Relaxed structures from a DFT study of O on As's site at the Al core of the 30° Shockley partial in AlAs (F-43m)

They can include metastable forms and reference structures, such as a clean host or a free molecule. Learned potentials proposed many of the starting structures, and made any amorphous part.

The defect in the dipole's cell (Al288As287O, charge +2, net moment 1 μB), relaxed in r2SCAN:
576
Lattice="21.4726 -19.6914 0.9582 20.3661 19.6914 -0.876 0 0 16.0645" pbc="T T T"
As 12.51 9.412 -0.38
Al 14.841 10.236 -0.274
Al 28.77 10.237 -0.311
As 14.863 12.718 -0.26
As 17.218 6.143 -0.207
As 24.19 6.134 -0.169
Al 19.543 6.953 -0.172
Al 26.498 6.953 -0.222
As 19.512 9.412 -0.192
As 26.466 9.406 -0.231
Al 21.834 10.224 -0.183
As 21.83 12.683 -0.153
Al 17.203 13.523 -0.181
Al 24.146 13.498 -0.18
As 21.953 2.858 -0.086
Al 17.289 3.687 -0.136
Al 24.26 3.679 -0.108
As 17.245 15.99 -0.108
As 24.163 15.956 -0.105
Al 19.591 16.816 -0.066
Al 15.243 0.416 0.041
Al 22.088 0.404 0.039
As 12.995 -0.459 0.128
Al 26.92 -2.863 0.233
Al 13.016 -2.921 0.281
As 29.336 -6.964 0.385
As 31.68 -3.623 0.387
Al 10.743 -6.302 0.466
Al 31.659 -6.113 0.481
As 10.777 -3.892 0.47
As 8.401 -7.014 0.593
Al 6.098 -2.904 0.709
Al 34.003 -2.805 0.783
As 6.138 -0.432 0.848
As 41.207 -0.409 1.029
As 34.236 -0.338 0.998
Al 3.899 0.442 0.953
Al 38.901 0.436 1.072
As 4.229 2.884 1.205
Al 6.592 3.68 1.272
As 6.65 6.142 1.373
Al 34.571 3.792 1.461
As 34.591 6.229 1.509
Al 8.996 6.923 1.554
Al 11.341 10.247 1.607
As 11.439 2.817 1.665
As 32.26 3.049 1.676
As 13.707 6.137 1.707
Al 29.954 7.012 1.662
As 16.015 9.426 1.749
As 29.941 9.454 1.679
As 9.589 -0.612 1.758
Al 13.765 3.676 1.784
Al 27.72 3.688 1.835
As 20.711 6.136 1.845
As 27.667 6.144 1.778
Al 23.027 6.95 1.839
Al 16.036 6.959 1.783
As 22.993 9.407 1.823
Al 18.345 10.236 1.808
Al 25.307 10.22 1.786
As 18.352 12.702 1.834
As 25.296 12.676 1.814
As 18.465 2.863 1.895
As 25.428 2.857 1.904
Al 20.782 3.679 1.911
Al 20.68 13.515 1.86
As 20.719 15.978 1.939
Al 23.045 16.805 1.925
As 23.287 -0.418 2.047
As 30.137 -0.43 2.037
Al 25.595 0.406 2.015
As 16.317 -0.411 2.104
Al 11.784 0.402 2.055
Al 18.623 0.411 2.06
Al 32.278 0.673 2.083
As 18.748 -16.804 2.19
Al 21.073 -15.981 2.16
As 21.142 -13.522 2.243
As 21.09 -3.685 2.183
Al 16.444 -2.867 2.211
Al 23.406 -2.873 2.188
Al 16.539 -12.666 2.305
Al 23.467 -12.706 2.253
As 16.535 -10.217 2.331
As 23.491 -10.245 2.282
Al 18.851 -9.408 2.285
Al 25.818 -9.435 2.327
As 18.828 -6.954 2.268
As 25.813 -6.972 2.299
Al 21.145 -6.142 2.252
As 14.143 -3.699 2.308
As 28.105 -3.692 2.281
Al 30.428 -2.866 2.341
Al 14.183 -6.156 2.352
Al 28.139 -6.158 2.371
Al 9.56 -3.014 2.397
As 30.491 -10.287 2.468
Al 11.892 -9.434 2.471
As 11.88 -6.99 2.5
As 32.834 -6.96 2.511
Al 7.239 -6.208 2.614
Al 35.166 -6.152 2.699
As 7.249 -3.757 2.669
Al 7.485 0.411 2.738
As 35.22 -3.678 2.757
Al 37.579 -2.877 2.877
As 2.804 -0.421 2.959
Al 0.51 0.425 3.007
As 37.788 -0.422 3.08
Al 35.518 0.43 3.081
As 7.812 2.819 3.267
As 35.675 2.882 3.422
Al 33.439 7.012 3.543
Al 10.184 3.584 3.606
As 10.178 6.068 3.59
As 12.509 9.408 3.636
Al 31.108 3.849 3.693
As 31.108 6.269 3.672
Al 12.508 6.929 3.692
Al 14.84 10.234 3.747
Al 28.781 10.241 3.706
As 14.948 2.856 3.832
As 28.872 2.875 3.849
As 17.213 6.136 3.805
As 24.198 6.134 3.846
Al 19.538 6.953 3.844
Al 26.505 6.959 3.792
As 19.51 9.416 3.821
As 26.473 9.413 3.784
Al 21.833 10.231 3.832
As 14.857 12.709 3.758
Al 17.193 13.516 3.846
Al 24.157 13.512 3.835
As 21.959 2.858 3.929
Al 17.281 3.676 3.882
Al 24.263 3.678 3.909
As 21.836 12.694 3.86
As 17.238 15.979 3.932
As 24.201 15.977 3.908
Al 22.121 0.405 4.049
Al 28.967 0.416 4.031
Al 19.575 16.807 3.962
As 19.818 -0.415 4.062
As 26.696 -0.43 4.074
Al 15.092 0.409 4.079
As 22.206 -16.81 4.165
Al 17.616 -15.971 4.218
Al 24.543 -15.986 4.177
As 17.615 -3.69 4.215
As 24.579 -3.699 4.22
Al 19.922 -2.87 4.183
As 12.752 -0.427 4.191
As 17.671 -13.514 4.297
As 24.621 -13.527 4.265
Al 19.989 -12.696 4.26
Al 26.955 -12.717 4.329
As 26.99 -10.251 4.347
As 20.003 -10.237 4.29
Al 22.324 -9.424 4.287
As 15.357 -6.966 4.343
As 22.308 -6.965 4.268
Al 24.631 -6.157 4.293
Al 17.667 -6.145 4.279
Al 12.959 -2.88 4.301
Al 26.897 -2.88 4.257
As 13.071 -10.243 4.444
Al 15.379 -9.417 4.353
As 29.337 -6.963 4.4
As 31.698 -3.622 4.393
Al 29.324 -9.443 4.452
Al 10.687 -6.142 4.492
Al 31.663 -6.115 4.489
As 10.644 -3.653 4.501
As 8.395 -6.997 4.61
Al 6.162 -2.9 4.72
Al 34.06 -2.867 4.779
As 6.401 -0.433 4.815
Al 4.053 0.41 4.942
As 34.385 -0.427 5.127
As 41.184 -0.42 5.078
Al 38.901 0.432 5.141
Al 32.237 0.67 5.066
As 4.249 2.865 5.213
Al 6.603 3.667 5.271
As 6.655 6.132 5.377
Al 34.581 3.764 5.465
As 34.595 6.205 5.529
Al 8.998 6.92 5.562
Al 11.34 10.245 5.62
As 11.395 2.786 5.704
As 32.276 3.013 5.652
As 13.695 6.114 5.725
Al 29.955 7.011 5.709
As 29.942 9.452 5.705
Al 13.741 3.648 5.809
As 27.663 6.152 5.8
Al 16.03 6.939 5.798
As 16.017 9.404 5.759
As 22.99 9.403 5.835
Al 18.344 10.229 5.826
Al 25.305 10.214 5.801
As 25.289 12.668 5.831
As 18.471 2.864 5.908
As 25.419 2.856 5.928
Al 20.788 3.677 5.926
Al 27.707 3.699 5.851
As 20.712 6.134 5.858
Al 23.029 6.946 5.853
As 18.355 12.696 5.853
Al 20.682 13.514 5.875
Al 23.048 16.81 5.932
As 30.25 -0.385 6.018
Al 18.639 0.41 6.045
As 20.723 15.977 5.955
As 16.339 -0.418 6.058
As 23.262 -0.423 6.09
Al 25.559 0.404 6.08
As 18.732 -16.805 6.22
Al 21.058 -15.98 6.184
As 21.083 -3.69 6.207
Al 16.444 -2.873 6.211
Al 23.397 -2.877 6.211
As 21.135 -13.522 6.262
Al 16.537 -12.678 6.323
Al 23.459 -12.701 6.271
As 23.488 -10.241 6.298
Al 18.848 -9.415 6.305
Al 25.817 -9.432 6.344
As 18.823 -6.959 6.291
As 25.816 -6.968 6.315
Al 21.14 -6.147 6.271
As 14.145 -3.71 6.285
As 28.116 -3.682 6.293
Al 30.439 -2.834 6.324
Al 11.657 0.387 6.272
As 16.533 -10.226 6.354
As 11.884 -7.004 6.444
Al 14.187 -6.165 6.351
Al 28.142 -6.151 6.383
As 30.491 -10.291 6.481
Al 11.895 -9.449 6.452
As 32.831 -6.963 6.527
Al 7.233 -6.22 6.64
Al 9.532 -3.01 6.631
Al 35.165 -6.161 6.72
As 7.226 -3.773 6.718
As 35.212 -3.688 6.81
Al 37.566 -2.874 6.911
As 2.818 -0.413 6.925
Al 0.511 0.42 7.013
Al 7.354 0.434 6.954
As 37.735 -0.415 7.139
As 9.533 -0.604 7.251
Al 35.454 0.445 7.27
As 7.773 2.852 7.301
As 35.647 2.895 7.47
Al 10.161 3.599 7.635
As 10.169 6.078 7.607
Al 33.435 7.011 7.559
As 12.51 9.402 7.648
Al 31.127 3.735 7.715
As 31.13 6.186 7.687
Al 12.504 6.925 7.707
Al 28.77 10.233 7.725
As 14.97 2.858 7.845
As 17.218 6.142 7.823
Al 26.499 6.95 7.817
As 19.511 9.411 7.836
As 26.465 9.404 7.802
Al 14.848 10.206 7.757
Al 21.833 10.223 7.847
As 14.878 12.674 7.755
As 28.861 2.885 7.863
Al 17.29 3.686 7.896
Al 24.263 3.676 7.935
As 24.191 6.131 7.866
Al 19.543 6.951 7.858
As 21.829 12.683 7.875
Al 17.203 13.517 7.866
Al 24.145 13.497 7.851
As 24.162 15.956 7.923
Al 29.075 0.452 8.025
As 21.956 2.856 7.951
As 17.245 15.987 7.958
Al 19.587 16.815 7.983
As 19.782 -0.412 8.09
As 26.781 -0.416 8.083
Al 15.244 0.415 8.073
Al 22.094 0.402 8.084
As 22.207 -16.814 8.179
Al 24.546 -15.991 8.184
As 17.597 -3.685 8.234
As 24.587 -3.693 8.234
Al 19.909 -2.867 8.202
As 12.995 -0.459 8.158
Al 17.597 -15.98 8.252
As 17.668 -13.522 8.318
As 24.62 -13.531 8.273
Al 19.985 -12.7 8.28
Al 26.958 -12.73 8.339
As 20.004 -10.241 8.307
Al 22.324 -9.425 8.305
As 22.311 -6.965 8.284
Al 24.633 -6.153 8.308
Al 17.655 -6.142 8.297
Al 13.016 -2.922 8.312
Al 26.904 -2.871 8.267
As 26.989 -10.26 8.36
Al 15.367 -9.416 8.369
As 15.341 -6.961 8.362
As 29.333 -6.969 8.414
As 31.678 -3.62 8.397
As 13.052 -10.229 8.459
Al 29.322 -9.45 8.465
Al 10.742 -6.303 8.495
Al 31.656 -6.114 8.497
As 10.776 -3.892 8.5
As 8.401 -7.017 8.625
Al 6.096 -2.905 8.738
Al 34.018 -2.828 8.801
As 6.135 -0.432 8.877
Al 3.894 0.44 8.982
As 41.171 -0.41 9.113
Al 38.846 0.418 9.204
As 4.227 2.881 9.235
As 34.341 -0.426 9.307
Al 6.589 3.678 9.302
As 6.646 6.138 9.404
Al 34.544 3.761 9.516
As 34.592 6.205 9.548
Al 8.993 6.916 9.585
Al 11.337 10.229 9.633
As 11.439 2.815 9.695
As 32.263 2.964 9.712
As 13.706 6.133 9.738
Al 29.964 6.999 9.705
As 29.945 9.445 9.713
As 9.588 -0.613 9.784
Al 13.764 3.673 9.816
As 27.671 6.144 9.818
Al 16.038 6.949 9.818
As 16.019 9.413 9.786
Al 18.349 10.224 9.842
Al 25.306 10.219 9.818
As 25.296 12.675 9.843
As 18.465 2.864 9.928
As 25.436 2.856 9.949
Al 20.782 3.678 9.945
Al 27.73 3.688 9.895
As 20.71 6.135 9.877
Al 23.026 6.949 9.872
As 22.992 9.406 9.853
As 18.361 12.688 9.869
Al 20.687 13.508 9.894
As 20.732 15.969 9.972
Al 23.054 16.803 9.958
As 16.316 -0.411 10.136
As 23.301 -0.416 10.098
As 30.204 -0.397 10.069
Al 11.783 0.401 10.085
Al 18.622 0.412 10.094
Al 25.614 0.405 10.089
As 18.727 -16.817 10.247
Al 21.057 -15.989 10.202
As 21.091 -3.685 10.218
Al 16.443 -2.867 10.243
Al 23.407 -2.872 10.226
As 21.133 -13.529 10.279
Al 16.534 -12.678 10.34
Al 23.46 -12.711 10.286
As 23.486 -10.249 10.314
Al 18.849 -9.412 10.318
As 18.828 -6.956 10.301
As 25.808 -6.975 10.33
Al 21.144 -6.143 10.285
As 14.143 -3.7 10.339
As 28.095 -3.695 10.311
Al 30.4 -2.833 10.312
As 16.534 -10.226 10.364
Al 25.813 -9.439 10.357
Al 14.182 -6.158 10.381
Al 28.132 -6.16 10.392
Al 9.56 -3.014 10.426
Al 32.405 0.606 10.38
As 30.486 -10.296 10.498
Al 11.893 -9.437 10.492
As 11.88 -6.993 10.526
As 32.827 -6.979 10.534
Al 7.239 -6.208 10.644
Al 35.184 -6.246 10.714
As 7.249 -3.757 10.697
As 35.261 -3.765 10.74
Al 7.488 0.411 10.764
Al 37.594 -2.861 10.949
As 2.816 -0.424 10.996
Al 0.524 0.421 11.049
As 37.625 -0.4 11.235
As 7.813 2.819 11.296
As 35.647 2.913 11.513
Al 35.306 0.463 11.59
Al 10.185 3.582 11.637
As 10.178 6.066 11.623
Al 33.434 7.031 11.563
Al 31.159 3.814 11.734
As 31.121 6.244 11.71
Al 12.508 6.924 11.725
As 12.509 9.404 11.668
Al 28.782 10.243 11.734
As 17.212 6.134 11.842
Al 26.505 6.961 11.827
As 26.473 9.416 11.816
Al 14.844 10.214 11.787
As 14.866 12.69 11.8
As 14.946 2.856 11.864
As 28.909 2.866 11.894
Al 17.279 3.675 11.916
Al 24.266 3.68 11.945
As 24.198 6.136 11.879
Al 19.538 6.949 11.877
As 19.513 9.41 11.854
Al 21.836 10.226 11.864
As 21.842 12.689 11.892
Al 17.206 13.498 11.879
Al 24.161 13.509 11.867
As 24.21 15.974 11.939
As 21.96 2.86 11.963
As 17.263 15.962 11.966
Al 19.599 16.802 11.995
As 19.818 -0.412 12.096
As 26.788 -0.411 12.135
Al 15.089 0.408 12.11
Al 22.121 0.407 12.087
Al 29.102 0.405 12.107
As 22.212 -16.813 12.198
Al 24.546 -15.987 12.208
As 17.616 -3.687 12.247
Al 19.923 -2.867 12.217
As 12.749 -0.427 12.222
Al 17.605 -15.976 12.276
As 17.667 -13.515 12.336
As 24.619 -13.528 12.296
Al 19.986 -12.696 12.295
As 20.004 -10.235 12.323
Al 22.325 -9.421 12.319
As 22.313 -6.96 12.301
Al 17.668 -6.142 12.31
Al 24.637 -6.149 12.326
As 24.593 -3.689 12.254
Al 12.957 -2.88 12.332
Al 26.912 -2.864 12.296
Al 26.953 -12.721 12.361
As 26.983 -10.256 12.379
Al 15.38 -9.411 12.382
As 15.358 -6.961 12.373
As 29.31 -6.981 12.43
As 31.604 -3.664 12.413
As 13.069 -10.228 12.469
Al 29.317 -9.46 12.484
Al 31.635 -6.177 12.514
Al 10.687 -6.141 12.519
As 10.642 -3.652 12.531
As 8.395 -6.996 12.64
Al 33.987 -3.414 12.728
Al 6.169 -2.901 12.751
As 6.419 -0.434 12.845
Al 4.076 0.411 12.969
Al 32.737 0.655 13.024
As 41.201 -0.428 13.115
Al 38.919 0.419 13.175
As 4.258 2.867 13.242
O 34.554 0.234 13.348
Al 6.61 3.669 13.302
As 6.658 6.134 13.409
Al 34.569 3.882 13.516
As 34.596 6.297 13.567
Al 9.001 6.921 13.595
As 11.395 2.786 13.737
As 32.328 2.981 13.709
Al 29.956 7.015 13.729
As 29.942 9.457 13.733
Al 11.344 10.241 13.653
Al 13.741 3.649 13.843
As 13.694 6.115 13.76
As 27.667 6.151 13.83
Al 16.029 6.939 13.836
As 16.017 9.406 13.804
Al 25.306 10.216 13.833
As 18.469 2.864 13.94
Al 27.724 3.695 13.876
As 20.711 6.136 13.891
Al 23.027 6.949 13.884
As 22.991 9.405 13.869
Al 18.348 10.221 13.86
As 18.362 12.685 13.886
As 25.291 12.67 13.865
Al 20.689 13.507 13.907
As 25.43 2.86 13.959
Al 20.785 3.679 13.957
As 20.738 15.968 13.986
Al 23.061 16.808 13.963
As 16.335 -0.417 14.089
As 23.278 -0.417 14.119
As 30.544 -0.339 14.059
Al 18.634 0.412 14.075
Al 25.582 0.407 14.104
Al 21.071 -15.974 14.215
As 21.091 -3.683 14.239
Al 16.443 -2.871 14.242
Al 23.406 -2.871 14.243
As 18.753 -16.812 14.256
As 21.14 -13.516 14.294
Al 23.464 -12.695 14.303
As 23.493 -10.234 14.331
Al 18.857 -9.4 14.336
As 25.825 -6.957 14.348
As 18.83 -6.946 14.323
Al 21.147 -6.139 14.304
As 14.144 -3.707 14.317
As 28.144 -3.661 14.326
Al 11.657 0.388 14.305
Al 16.55 -12.645 14.356
As 16.541 -10.2 14.386
Al 25.822 -9.424 14.378
Al 14.187 -6.161 14.382
Al 28.152 -6.136 14.422
Al 30.463 -2.785 14.401
As 30.492 -10.289 14.514
Al 11.893 -9.439 14.479
As 11.882 -6.997 14.474
As 32.827 -6.959 14.56
Al 7.235 -6.219 14.672
Al 35.165 -6.162 14.748
Al 9.534 -3.01 14.665
As 7.227 -3.773 14.752
As 35.198 -3.628 14.821
Al 37.587 -2.846 14.907
As 2.852 -0.416 14.948
Al 0.556 0.425 15.024
Al 7.359 0.436 14.989
Al 35.368 0.559 14.979
As 37.644 -0.384 15.118
As 9.535 -0.605 15.289
As 7.775 2.855 15.334
As 35.666 2.952 15.473
As 10.171 6.082 15.641
Al 33.425 7.05 15.597
Al 10.163 3.602 15.668
Al 31.136 3.759 15.707
As 31.127 6.207 15.711
Al 12.506 6.932 15.741
As 14.969 2.859 15.878
As 28.881 2.875 15.884
Al 29.145 0.434 15.979
As 19.778 -0.41 16.116
As 26.822 -0.408 16.094
As 22.226 -16.81 16.205
Al 24.56 -15.985 16.213
Al 19.91 -2.865 16.232
Al 17.62 -15.952 16.269
As 17.678 -13.498 16.347
As 24.627 -13.526 16.304
Al 19.995 -12.686 16.311
As 20.011 -10.229 16.339
Al 22.331 -9.417 16.338
As 22.319 -6.957 16.317
Al 17.657 -6.137 16.329
Al 24.641 -6.146 16.342
As 17.598 -3.681 16.265
As 24.6 -3.685 16.266
Al 26.963 -12.725 16.371
As 26.993 -10.256 16.393
Al 15.369 -9.403 16.403
As 15.342 -6.951 16.394
As 13.048 -10.198 16.496
Al 29.325 -9.445 16.5
